Formula, Method, Remark, Stretched Hf-N bond length in the TS geometry (bond breaking) [Å], N-H separation at the saddle point for the nascent bond [Å], "abs(ν_imag) at the TS, rigid slab [cm-1]", net QTAIM charge on the adsorbate in the transition state [e], ZPE(TS) − ZPE(reactant state) [eV]
reaction Hf(N(CH3)2)(NH)* + H* → Hf(NH)* + HN(CH3)2* on Hf/N-terminated HfN(100), rev-vdW-DF2, "the program warned about an electronic state; the saddle is only one stage's, and another may be higher; DFT didn't follow the whole path", 3.34, 1.04, 65, -0.26, 0.12